Simulation summary

When orthorhombic tin [Cmcm, orthorhombic] is calculated with r²SCAN (remark: doubtful: it relaxed to a cell whose proportions differ from the given one's by over 8%), the theoretical Eg is 0.0 eV. Experiment gives Sn (α, Fd-3m) a band gap of 0.0 eV (0 K).